Calculated properties

Q: What does HSE06 on r2SCAN geometries give for an O atom (bonded to 1 In, 1 Ga and 1 Zn at 1.81 to 2.15 Å) in amorphous 1:2:1 indium-gallium-zinc oxide (defect-free, quenched sample 4) (remark: such values missed their lab check; a learned potential made the glass; the sign means little, as η is near 1)?
A: The ¹⁷O C_Q is 4.58 MHz.

Q: What does r2SCAN give for an O atom (bonded to 3 In and 1 Zn at 2.03 to 2.31 Å) in amorphous phase of InGaZnO$_4$ (3 K/ps quench) (defect-free, quenched sample 7) (remark: such values missed their lab check; a learned potential made the glass)?
A: The ¹⁷O C_Q is -2.79 MHz and the asymmetry parameter of the nuclear quadrupole interaction is 0.15.

Q: What does LAK on r2SCAN geometries give for an O atom (bonded to 4 In; 3.90 Å from the defect) at interstitial H (charge +1; as a hydroxyl; nearest metals In at 2.5 Å, In at 2.6 Å, In at 2.8 Å, In at 2.9 Å and In at 2.9 Å) in amorphous 10:1:1 indium-gallium-zinc oxide (remark: such values missed their lab check; a learned potential made the glass; the structure isn't a minimum in HSE06; includes a lasting rearrangement of the glass)?
A: The ¹⁷O C_Q is 1.53 MHz.

Q: What does r2SCAN give for an O atom (bonded to 2 In and 1 Ga; to 3 In and 1 Ga without the defect; 2.23 Å from the defect) at an O vacancy (charge +2; the missing O was bonded to 4 In; nearest metals In at 2.1 Å, In at 2.2 Å, In at 2.6 Å, In at 2.9 Å and In at 3.5 Å) in amorphous 2:1:1 indium-gallium-zinc oxide (remark: such values missed their lab check; a learned potential made the glass)?
A: The ¹⁷O C_Q is 5.34 MHz and the asymmetry parameter of the nuclear quadrupole interaction is 0.28.

Q: What does r2SCAN with semicore states give for an O atom (bonded to 3 In at 2.04 to 2.24 Å) in a-In$_2$O$_3$ (defect-free, quenched sample 2) (remark: such values missed their lab check; a learned potential made the glass)?
A: The ¹⁷O C_Q is -3.99 MHz.

Q: What does r2SCAN give for an O atom (bonded to 1 In, 1 Ga and 1 Zn; 3.54 Å from the defect) at interstitial H (charge +1; as a hydroxyl; nearest metals Zn at 2.4 Å, In at 2.6 Å, In at 2.7 Å, Zn at 2.8 Å and Ga at 2.9 Å) in amorphous 2:2:1 indium-gallium-zinc oxide (remark: such values missed their lab check; a learned potential made the glass; the sign means little, as η is near 1)?
A: The ¹⁷O C_Q is -5.07 MHz and the asymmetry parameter of the nuclear quadrupole interaction is 0.99.

Task: estimate the HSE06 on r2SCAN geometries result for an O atom (bonded to 3 In and 1 Zn; 3.49 Å from the defect) at interstitial H (charge -1; as H on metal; nearest metals Zn at 1.7 Å, In at 1.8 Å, Zn at 3.0 Å, In at 3.2 Å and In at 3.3 Å) in amorphous In-Zn oxide (In:Zn = 2:1) (remark: such values missed their lab check; a learned potential made the glass; usually not the lowest form at this charge).
Answer: ¹⁷O C_Q -1.92 MHz

Task: estimate the LAK on r2SCAN geometries result for an O atom (neighbours Ga at 1.83 Å (which has 4 O), Zn at 1.86 Å (4 O), In at 2.08 Å (5 O); 3.05 Å from the defect) at an O vacancy holding one H (charge +1; as H on metal; the missing O was bonded to 2 In, 1 Ga and 1 Zn; nearest metals In at 2.0 Å, In at 2.2 Å, Ga at 2.3 Å, Zn at 2.9 Å and Ga at 3.3 Å) in amorphous In-Ga-Zn oxide (In:Ga:Zn = 3:1:2) (remark: such values missed their lab check; a learned potential made the glass).
Answer: ¹⁷O C_Q 5.03 MHz and asymmetry parameter of the nuclear quadrupole interaction 0.26

Q: What does LAK on r2SCAN geometries give for an O atom (bonded to 3 In and 1 Ga; 3.45 Å from the defect) at interstitial H (charge -1; as a hydroxyl; nearest metals In at 2.6 Å, In at 2.6 Å, Zn at 2.7 Å, Zn at 2.8 Å and Zn at 3.0 Å) in amorphous 2:1:2 indium-gallium-zinc oxide (remark: such values missed their lab check; a learned potential made the glass; it may ionize in a larger cell; metals trap two of the electrons, and in HSE06 such forms are almost never as stable as charge +1; includes a lasting rearrangement of the glass)?
A: The ¹⁷O C_Q is 2.13 MHz.

Q: What does r2SCAN give for an O atom (bonded to 1 In and 3 Zn; 3.07 Å from the defect) at an O vacancy (charge 0; the missing O was bonded to 1 In, 1 Ga and 2 Zn; nearest metals Ga at 1.5 Å, In at 2.0 Å, Zn at 2.1 Å, Zn at 2.8 Å and Zn at 2.9 Å) in amorphous In-Ga-Zn oxide (In:Ga:Zn = 5:1:6) (remark: such values missed their lab check; a learned potential made the glass)?
A: The ¹⁷O C_Q is 2.30 MHz and the asymmetry parameter of the nuclear quadrupole interaction is 0.77.